Simulation summary

compound & symmetry & system & functional & cell length a [Å] & b [Å] & lattice parameter c [Å] & ⟨d⟩ from the doped site to its 7 NNs [Å] & ΔV_atom/V_atom [%] \\
\hline
Sr3Au2Al7 & No. 12 & In-on-Al substitution (7-fold site), substituted fraction x = 1/21 & DFT-r2SCAN & 10.11 & 5.794 & 9.615 & 2.943 & 1.021 \\